Calculated properties

Formula; Symmetry; Case; Functional; Ionization potential [eV]
LiGdO2; Pnma; (001) surface, 7.9 Å film; HSEsol; 5.24
InSiS3; C2/m; 2D sheet, 1 layer thick; rev-vdW-DF2; 6.10
K2AgVSe4; Fddd; (100) surface, 5.9 Å film; r2SCAN; 4.04
HgCd4S4Se; Imm2; (010) surface plane, film 6.3 angstroms in thickness; HSE06; 6.05